Crystal; System; Functional; Remark; Result
amorphous Ga-Zn oxide (Ga:Zn = 1:5); "O atom (neighbours Ga at 1.89 Å (which has 3 O), Zn at 1.94 Å (4 O), Zn at 2.08 Å (4 O), Zn at 2.18 Å (4 O); 3.07 Å from the defect) at an O vacancy holding one H (charge 0; as H on metal; the missing O was bonded to 2 Ga and 1 Zn; nearest metals Ga at 1.8 Å, Ga at 1.8 Å, Zn at 1.9 Å, Zn at 3.3 Å and Zn at 3.4 Å)"; HSE06 on r2SCAN geometries; "a learned potential made the glass; it may ionize in a larger cell; this form is never the stable one in HSE06"; "net s spin on the atom (in its PAW sphere) 0.007 electrons; net p spin on the atom (in its PAW sphere) 0.052 electrons"
amorphous ternary oxide containing indium and gallium in a mole ratio of 3 to 1; "Ga atom (neighbours O at 1.87, 1.87 and 1.93 Å; H at 1.54 Å; nearest metal In at 2.93 Å; 1.54 Å from the defect) at an O vacancy holding one H (charge 0; as H on metal; the missing O was bonded to 2 In and 1 Ga; nearest metals In at 2.0 Å, Ga at 2.2 Å, Ga at 2.9 Å, In at 3.3 Å and In at 3.6 Å)"; HSE06 on r2SCAN geometries; "a learned potential made the glass; it may ionize in a larger cell; this form is never the stable one in HSE06"; "net s spin on the atom (in its PAW sphere) 0.007 electrons; net p spin on the atom (in its PAW sphere) 0.009 electrons; net d spin on the atom (in its PAW sphere) 0.001 electrons"